Calculated properties

Calculations on the reaction CCO* → CO* + C* on Pt(111) with harmonic transition-state theory on optB88-vdW//rev-vdW-DF2 (remark: the same calculation in rev-vdW-DF2 missed its lab check on barriers) yield a log10 of the forward rate coefficient in s⁻¹ at 200 °C of 3.6, a log10 of the forward rate coefficient in s⁻¹ at 300 °C of 5.2, a log10 of the forward rate coefficient in s⁻¹ at 400 °C of 6.3 and a log10 of the reverse rate coefficient in s⁻¹ per surface site at 300 °C, for unit coverages of the reacting species of 0.4.

Calculations on GeP$_{3}$ (#166) (crystal structure from r2SCAN) with LAK + Boltzmann transport with a constant relaxation time (remark: the same calculation in r2SCAN missed its lab check on Hall coefficients for a constant mean free path) yield an ordinary Hall coefficient R$_{0}$ at 295 K in a weak field parallel to a (negative for electron-like carriers) of -5.65 ×10⁻¹⁰ m³/C, an ordinary Hall coefficient R$_{0}$ in the low-field limit (T = 295 K, H ∥ c, negative for electrons) of -4.77 ×10⁻¹⁰ m³/C and an ordinary R$_{H}$ at 295 K (low-field limit, directional average, negative if electron-like) of -5.36 ×10⁻¹⁰ m³/C.

With LAK on r2SCAN geometries, we obtain for an O atom (bonded to 3 In and 1 Zn at 2.01 to 2.37 Å) in amorphous In-Ga-Zn oxide (In:Ga:Zn = 2:1:3) (defect-free, quenched sample 2) (remark: such values missed their lab check; a learned potential made the glass) a C_Q(¹⁷O) of 2.22 MHz.

Calculations on a Re dopant on a Si site (Re$_{Si}$) in β-Si$_{3}$N$_{4}$ (net magnetization 0 μB (q = -1), 1 μB (q = -2), metastable geometry for q = -1) with HSE (remark: one charge is never the lowest (negative U)) yield a mass-weighted displacement ΔQ between charge states -1 and -2 of 2.28 amu^½ Å and a maximum atomic displacement between charge states -1 and -2 of 0.15 Å.